| formula | space group | system | functional | formation energy from the elements [eV atom⁻¹] | measured |
|---|---|---|---|---|---|
| Ti₂ThLa₂Cs₂O₁₀ | I4/mmm | - | r2SCAN meta-GGA | -3.34 | - |
| TiCu4In5 | Cmmm | - | r2SCAN meta-GGA | 0.03 | - |
| Al₄HfC₄ | P3̄m1 | - | HSE06 hybrid DFT | -0.36 | - |
| WScCN | P6₃mc | - | r2SCAN meta-GGA | -1.03 | - |
| CuTcO4 | P21/c | - | r2SCAN meta-GGA | -1.19 | - |
| Zr₄InN₅ | R3̄m | - | r2SCAN meta-GGA | -1.54 | - |
| NdCsTe₂ | R3̄m | - | r2SCAN meta-GGA | -1.69 | - |
| Sc₈TlSe₃S₉ | P3̄m1 | - | r2SCAN meta-GGA | -1.98 | - |
| Sn2(OH)Cl2F3 | P1 | - | r2SCAN+rVV10 | -1.87 | - |
| Nb₇Rb₂O₁₈ | P3̄m1 | - | r2SCAN meta-GGA | -2.85 | - |
| TaPt2 | Pnma | - | r2SCAN meta-GGA | -0.67 | - |
| NbHfO₄ | I4̄m2 | - | r2SCAN meta-GGA | -3.21 | - |
| AlSi₂AsTe₆ | R3 | - | r2SCAN meta-GGA | -0.20 | - |
| Fe4CoGeAs3 | Cm | - | r2SCAN meta-GGA | 0.01 | - |
| V₂ZnO₆ | C2/c | - | r2SCAN+U+rVV10 | -2.17 | - |
| HfO₂ | Pbca | - | r2SCAN meta-GGA | -3.80 | HfO2 (phase not stated): formation enthalpy -271 kcal/mol, or -3.92 eV/atom (298 K) |
| In₂Mg₃Ge₃Te₉ | P3m1 | - | r2SCAN+rVV10 | -0.40 | - |
| Cs₂PtC₄N₄ | I4/mcm | - | r2SCAN meta-GGA | -0.27 | - |
| Sr3Mg4ON4 | R-3m | - | r2SCAN meta-GGA | -1.22 | - |
| Au₁₂Ti₂₈Si₂C₂₁ | P1̄ | - | r2SCAN meta-GGA | -0.81 | - |
| ZnSc₃N | Pm3̄m | - | r2SCAN meta-GGA | -1.10 | - |
| Li4Hg29Mn2Se32 | Cm | - | r2SCAN+rVV10 | -0.34 | - |
| Mo₇CrAgRb₇Sb₈O₄₈ | Cm | - | r2SCAN meta-GGA | -1.88 | - |
| Ca2Ge4O9 | P-1 | - | r2SCAN meta-GGA | -2.19 | - |
| BiCsO₃ | C2/m | nonmagnetic calculation | r2SCAN+rVV10 | -1.18 | - |
| Sn₂NaSb₂ | R3̄m | - | r2SCAN+rVV10 | -0.20 | - |
| AlZnON | P3m1 | - | r2SCAN meta-GGA | -1.69 | - |
| AgCa₄Te₅ | P3m1 | - | r2SCAN meta-GGA | -1.46 | - |
| Na2Fe3O6 | C2/m | - | r2SCAN+U+rVV10 | -1.65 | - |
| OsRuLaSi₂ | P4/nmm | - | r2SCAN meta-GGA | -0.70 | - |
| NaAgMgSiO4 | Pc | - | r2SCAN+rVV10 | -2.33 | - |
| wurtz-stannite CdAg₂SiS₄ | - | - | r2SCAN meta-GGA | -0.58 | - |